DFT results

Calculations on tetragonal AgCu₂Au (space group I4̄m2, tetragonal) with PET-MAD-S 1.6 (machine-learned potential) yield a Hill shear modulus of 29.78 GPa, a VRH Young's modulus of 82.63 GPa, a C11 of 134.7 GPa, a C12 of 120.4 GPa, a C13 of 107.3 GPa and a C33 of 162.1 GPa.

Calculations on rhombohedral ZnAg₂Sm (space group R3̄m, rhombohedral) with MACE-MPA-0 (machine-learned potential) (remark: doubtful: it relaxed to a cell whose proportions differ from the given one's by over 8%) yield a Hill shear modulus of 22.09 GPa, a VRH Young's modulus of 59.83 GPa, an energy difference ΔE with respect to the C2/c phase of 22.59 meV/atom, a νH of 0.354, an aggregate compressional wave velocity VP of 3.438 km s⁻¹ and a shear sound speed (polycrystalline) of 1.633 km s⁻¹.